## In3P2Sb (space group I-4m2), (100) surface, 8.6 Å film
DFT (PBE) results
electron affinity: 4.00 eV

## zinc-blende AlP, (110) facet, film 7.8 angstroms in thickness
HSE06@PBE results
electron affinity: 4.07 eV

## HfSiO4 (space group F-43m), (110) surface, 11.6 Å film
vdW-DF-cx results
electron affinity: 4.39 eV

## Ga3P2As (space group Cm), (010) facet, film 5.8 angstroms in thickness
DFT (PBEsol) results
electron affinity: 5.00 eV

## MnMgK2F6 (space group C2/m), (110) facet, film 9.3 angstroms in thickness
DFT (PBE) results
electron affinity: 1.43 eV

## ferroelectric NbLiO3, (11-20) facet, film 7.8 angstroms in thickness
DFT (PBE) results
electron affinity: 4.10 eV
experiment: NbLiO3 (R3c): electron affinity 1.5 eV

## Zn4HgSe4Te (space group Imm2), (100) facet, film 4.2 angstroms in thickness
AM05 results
electron affinity: 3.49 eV

## AlN, (10-10) facet, film 8.1 angstroms in thickness
r2SCAN meta-GGA results
electron affinity: 2.83 eV
experiment: AlN (wurtzite, P63mc): electron affinity 1.9 eV (298 K)